Calculated properties

Calculations on an ordered In₀.₅Ga₀.₅As(11-20) slab (P3m1) (film 4.2 angstroms in thickness) with PBE+D3(BJ) yield an electron affinity of 3.50 eV.

Calculations on ordered W₀.₅Mo₀.₅S₁.₅Te₀.₅ (Pm) with rev-vdW-DF2 yield an enthalpy of formation of -0.76 eV/atom.

Calculations on an ordered Ta₀.₅Nb₀.₅Te₄(100) slab (P422) (film 6.5 angstroms in thickness) with LDA (remark: doubtful: it includes the strain energy of another functional's geometry) yield a surface energy γ of 0.24 J/m².

With PBEsol, we obtain for a 2D form of ZrHf₂Se₅Te (remark: doubtful) a workfunction of 5.02 eV.

With PET-MAD-S 1.6 (machine-learned potential), we obtain for the Cu(Au) defect (5-fold site) in Al₂Au₂Th (Cmme) (1 in every 12 substituted) a ΔE_sub of 0.89 eV.

With PBE+D3(BJ), we obtain for a 2D form of Sn₃PbO₄ (Pmm2) (layer count 2) a calculated direct gap E_g,dir of 1.784 eV.

With r2SCAN+D3(BJ)-ATM, we obtain for ordered Sn₀.₅Si₀.₂₅Ge₀.₂₅O₂ (P1) an electron effective mass m* of 0.51 m₀.

Calculations on an AlGa₂P₂Sb(11-20) slab (P3m1) (film 6.1 angstroms in thickness) with PBE yield a surface energy γ of 0.57 J/m².

With PBE, we obtain for a TiBrCl(100) slab (P4/nmm) (film 6.9 angstroms in thickness) a largest local magnetic moment (spin contribution) of 1.654 μB.

With PBE, we obtain for the H(N) defect (site 1 of 3) in Hf₃CN₂ (P2/m) (1 in every 8 substituted) a N(E) within ~0.4 eV of E_F of 0.247 states/eV per atom.

With PBEsol, we obtain for Ti2CO6 (C222) (remark: doubtful: the cell and its end members may not have kept one structure) a ΔH_mix relative to TiO₂ (P6222) and CO₂ (P6222) of -109.0 meV/atom.

Calculations on Ni₂CoRh₃ (R32) with LDA (VWN) yield a N(E) within ~0.4 eV of E_F of 1.433 states/eV per atom, a spin polarization near E_F of -15.31 % and a largest local magnetic moment (spin contribution) of 1.921 μB.